H interstitial near the nitrided SiO2/4H-SiC interface on the polar faces, 1.5 Å into the amorphous SiO2 from interface 1, the Si face, (0001), of 4H-SiC against nitrided SiO2, bonded to 1 C at charge +2, bonded to 1 C at charge -1
functional: HISS
remark: one site in one model; shallow levels aren't counted; includes a wider rearrangement of the stack
stable charge state in the p-type limit (EF at the top of the 4H-SiC valence band): 1 e
thermodynamically stable charge state with the Fermi level at the 4H-SiC CBM: -1 e